Calculated properties

| formula | case | method | remark | result |
|---|---|---|---|---|
| c-In2O3 | Ti–Si complex (Ti_In–Si_In), charge +2, on the In site with 6 O at 2.13 to 2.23 Å, atom: Ti with 6 O at 1.85 to 2.35 Å, part of the defect | r2SCAN ΔSCF | such values missed their lab check, which had only other elements | core-level Ti 2p binding-energy shift (relative to Ti on In's site at charge +1) 0.10 eV; initial-state part of the Ti 2p shift (relative to Ti on In's site at charge +1) -0.01 eV; final-state (screening) part of the Ti 2p shift (relative to Ti on In's site at charge +1) 0.11 eV |
| amorphous InZnO_x (In/Zn = 2/1) | Zn atom (bonded to 4 O at 1.91 to 2.22 Å), undefected host, quenched structure no. 3 | r2SCAN | such values missed their lab check; a learned potential made the glass | quadrupole coupling C_Q of ⁶⁷Zn 30.8 MHz; field-gradient asymmetry η 0.59 |
| the aqueous cleavage of the Ga-O bond of Ga(OH)2(H2O)-OZn(OH)(H2O)2 (a cluster model of an oxide of In, Ga, Zn or Sn, such as IGZO or ITO) by acid hydrolysis with H3O⁺ | 3 further explicit waters, etchant at 1 mol/L, hydrolysis | ωB97M-V/SMD//B3LYP-D4 | this method missed its lab check; includes the metal's uptake of water; the metal may hold too few waters; forms with a further bridge, which can be much lower, were left out | electronic energy of the transition state relative to the separated reactants (Ga-O forms, Ga-O breaks and H transfer) -66.2 kJ/mol; electronic energy of the product complex relative to the separated reactants -122.4 kJ/mol |
| C dangling bond (backed by three Si, a C adatom over a second-layer C) with B in place of the C near the interface of SiO2 on the polar faces of 4H-SiC | 0.4 Å inside the amorphous SiO2 layer from interface 1, which it forms with the Si face ((0001)) of 4H-SiC | r2SCAN | one site in one model; not checked against measurements | passivation reaction energy (negative if exothermic) exchanging atoms with α-rhombohedral B and graphite (Fermi level at mid-gap of 4H-SiC) -1.23 eV |
| dimerized Si(100) (2×1) fully covered by NH2/H pairs, one per dimer, with the NH2 groups in line along one side of the row | surface N atom (bonded to H and Si, and to Si of the adsorbate; donating an H bond to N; 0.1 Å below the adsorbate-free surface's top heavy atom) beside the adsorbed product of the step N-H* + SiH2Cl2 → N-SiH2Cl* + HCl, adsorbate coverage of 0.85 per nm² | r2SCAN on r2SCAN+rVV10 geometries | the product may have lower forms | Bader charge of N (ground state) -1.98 e; Bader charge of N (with the core hole, counting its charge) -1.59 e |
| Ni/1T-PtS2 monolayer (single adatom) | - | r2SCAN+rVV10 | - | distance to the nearest S atom (at the easiest hop's saddle) 2.07 Å; height above the clean surface's outermost atom (at the easiest hop's saddle) 1.03 Å; Bader charge (at the easiest hop's saddle) 0.46 e; magnitude of its Hirshfeld spin moment (at the easiest hop's saddle) 0.00 μB |
| bare monoclinic ZrO2 (-111) slab | band of the umbrella of CH3 bonded to Si (3 modes per cell) at the reacting site after the step SiMe3(NMe2) → SiMe3* + NMe2*, 1.3 nm² per periodic cell | r2SCAN+rVV10 | such values missed their lab check in r2SCAN+rVV10; the product may have lower forms | harmonic wavenumber of the band's lowest mode 1255 cm-1; harmonic wavenumber of the band's highest mode 1268 cm-1; harmonic wavenumber (as seen by a field normal to the surface) 1268 cm-1; harmonic wavenumber (as seen by a field parallel to the surface) 1257 cm-1 |
| alpha-Al2O3 | N–C complex (N_O–C_O), lowest formation energy configuration for each q | r2SCAN | the spin is unsure; the supercell may bias an open shell's anisotropy; not checked against measurements | lowest principal value of the elastic dipole (positive if it expands the crystal) (charge +1, Fermi level at the valence band top) 3.4 eV; middle principal value of the elastic dipole (positive if it expands the crystal) (charge +1, Fermi level at the valence band top) 12.5 eV; highest principal value of the elastic dipole (positive if it expands the crystal) (charge +1, Fermi level at the valence band top) 18.2 eV |
| interstitial H in amorphous SnO2 | 156-atom sample no. 2 | HSE06 (relaxed in HSE06) | a learned potential made the glass; not checked against measurements; the RPA puts such levels lower in energy | transition level below conduction band (+1/-1, between each charge's most stable site, counting only the hydride at -1) -1.28 eV; transition level below conduction band (+1/-1, between each charge's most stable site) -0.57 eV |
| α-quartz SiO2(0001), geminal silanol density 9.7 nm⁻², loaded with 2.8 nm⁻² HCl | one impact of a neutral 25 eV Ar atom, incident along the normal, on a line that passes 1.88 Å from Cl 2.1 Å above the top and 0.48 Å from H 0.6 Å above the top, slab at 0 K, depths below the host's highest atom, negative above it | r2SCAN molecular dynamics | the total energy wasn't well conserved; one trajectory, not a mean | kinetic energy of the slab (at 1.2 fs) 0.00 eV; kinetic energy of the slab (at 7.1 fs) 0.00 eV; kinetic energy of the slab (at 13 fs) 0.01 eV; kinetic energy of the slab (at 19 fs) 0.10 eV; kinetic energy of the slab (at 25.1 fs) 0.76 eV; kinetic energy of the slab (at 31.5 fs) 2.28 eV |
| reaction Rh(C2H4)2(acac)* → Rh(C2H4)(acac)* + C2H4* on Rh(111) precovered with 7.6 CO per nm² | 1.57 nm² cell, acac: acetylacetonate | rev-vdW-DF2 | this method missed its lab check on clean surfaces' barriers; the barrier may be far too high, as the path may not begin at the reactant's lowest pose; a lower path may have been missed; no saddle was found on the path | energy of the proposed path's top above the adsorbed reactant 0.76 eV |
| clean TiN(100) | Cl atom (bonded to W, and to Ti of the surface; Cl-W 2.56 Å, Cl-surface Ti 2.45 Å) of intact adsorbed WOCl4, adsorbate coverage of 0.86 per nm² | r2SCAN on r2SCAN+rVV10 geometries | - | Bader charge of Cl (ground state) -0.67 e; Bader charge of Cl (with the core hole, counting its charge) -0.04 e; adsorbate's gain of Bader electrons with the core hole (which overstates the charge transfer) 0.64 |
| amorphous Al2O3 on amorphous In3GaZn2O8 | Zn atom (bonded to 4 O at 1.95 to 2.07 Å; 1.3 Å from the defect's centre; 0.7 Å into the amorphous In3GaZn2O8 from the interface) at an In vacancy with added 2 H (charge +1; 1.5 Å into the amorphous In3GaZn2O8 from the interface) in a stack | PBEsol ΔSCF on HSE06 geometries | atoms' shifts narrowly missed their lab check; one small model of the interface; includes a wider rearrangement of the stack | core-level Zn 2p binding-energy shift (relative to the mean line inside the amorphous In3GaZn2O8 without the defect) 0.92 eV; initial-state part of the Zn 2p shift (relative to the mean line inside the amorphous In3GaZn2O8 without the defect) 0.48 eV; final-state (screening) part of the Zn 2p shift (relative to the mean line inside the amorphous In3GaZn2O8 without the defect) 0.44 eV |
| fluorinated monoclinic HfO2(-111) with a surface F density of 18.3 × 10¹⁴ cm⁻² | O atom (bonded to C) of intact adsorbed CoCp(CO)2, adsorbate coverage of 0.76 per nm² | r2SCAN+rVV10 | the surface is metastable, as it has a lower form; a bond of the surface opens | bond length O-C 1.14 Å; height above the adsorbate-free surface's top heavy atom 2.9 Å |
| wurtzite AlN | P atom occupying a N lattice site, N↑ − N↓ equivalent to 1 μB at q = +3 and 0 μB at q = +2 | HISS | the same atoms are lower as another defect | mass-weighted displacement ΔQ between the charge states (+3/+2) 1.42 amu^½ Å; largest displacement of an atom between the charge states (+3/+2) 0.15 Å |
| gas-phase abstraction Co(N,N,N',N'-tetramethylethylenediamine)Cl2 + NH2 → Co(CH3N(CH2)CH2CH2N(CH3)CH3)Cl2 + NH3 | tmeda: tetramethylethylenediamine | r2SCAN-D4//ωB97X-D3(BJ) | the same calculation in ωB97M-V missed its lab check on transition metals' reaction enthalpies; spin-contaminated | reaction enthalpy at 298 K -118.3 kJ/mol |